Calculated properties

r2SCAN+rVV10 run on H/Ge(100)-(2×1) with H-Ge-Ge-H dimers, etch step (*Ge)2(*GeH)GeF + HCl(g) → (*Ge)2GeClF + *GeH2 (HCl breaking the Ge-Ge dimer bond), 1.28 nm² slab model (remark: this method missed its lab check on barriers) finished: barrier height ΔE‡ above the adsorbed pre-reaction complex = 1.47 eV
a mean-field microkinetic model on optB88-vdW//rev-vdW-DF2 (worse than guessing on published processes) run on thermal ALD of Ni2Al3 on Al-terminated Ni2Al3(10-11) from Ni(EtCp)2, then Al(N(CH3)2)3, then H2, doses: 10 Pa for 2 s then 100 Pa for 10 s then 100 Pa for 10 s, with 5 s purges (remark: this model missed its lab check; the model has no sink for the precursor's carbon, so any that stays limits growth; saturation is unsure, as dense layers rebuild the surface; no growth of Ni2Al3, with solid AlN favoured; that may be false, as this functional puts deposition too far uphill) finished: net Al GPC at 100 °C = 0.0054 atoms/nm², net Ni GPC at 100 °C = 0.00 atoms/nm²
harmonic transition-state theory on rev-vdW-DF2 run on formation of Ir(1,5-COD)* and cyclo[C(CH2)CHCHCHCH]* from Ir(cyclo[C(CH2)CHCHCHCH])(1,5-COD)* on Ir(100), cod: 1,5-cyclooctadiene (remark: this method missed its lab check on barriers; an adsorbate's ring lies on the surface, and has nearly left its metal) finished: log10 of the forward rate constant in s⁻¹ at 200 °C = 7.6, log10 of the forward rate constant in s⁻¹ at 300 °C = 8.7, log10 of the forward rate constant in s⁻¹ at 400 °C = 9.5
transition-state theory on r2SCAN+rVV10 run on α-cristobalite SiO2(101) surface with 4.9 single silanols/nm², etch step (*O)SiF2(CH3) + HF(g) + H2O(g) → *OH + H2O(g) + SiF3(CH3)(g) (HF breaking the last Si-O back bond, with H2O as the proton's relay), 1.63 nm² slab model (remark: this method missed its lab check on barriers; the products lie above the transition state) finished: log10(k/s⁻¹) for barrier crossing from the adsorbed state at 25 °C = -2.7, log10(k/s⁻¹) for barrier crossing from the adsorbed state at 250 °C = 3.7, log10(k/s⁻¹) for barrier crossing from the adsorbed state at 600 °C = 7.1